Calculated properties

We ran r2SCAN on MgHg2CdGe2Si2P8 [P1] and found that its incompressibility is 77 GPa.